First-principles data

| formula | symmetry | method | result |
|---|---|---|---|
| ZnScGaO4 | R3m | r²SCAN shifted to the HSE06 gap | photon energy hν at the 1 per micron onset of direct absorption 4.25 eV; computed blueshift of the absorption onset from the bandgap 0.04 eV; photon energy hν at the 10 per micron onset of direct absorption 5.33 eV; α at 589 nm (direct transitions only) 0.00 per μm; ideal PCE at 0.5 μm absorber thickness (direct transitions only) 0.0 % |
| Rb2KAgCl4 | Cmcm | r²SCAN+rVV10 | average QTAIM atomic volume of Rb 27.2 Å³; average QTAIM atomic volume of K 23.5 Å³; average QTAIM atomic volume of Ag 23.8 Å³; average QTAIM atomic volume of Cl 36.9 Å³ |